Computed values

When the Sn-doped (11-22)[1-100] symmetric tilt grain boundary in hcp Ru (number of solute atoms per unit GB area = 1.06 nm⁻²) is calculated with r2SCAN (remark: this method missed its lab check), the min. E_seg, E(most stable segregation site) − E(most stable site in bulk Ru) is -0.56 eV.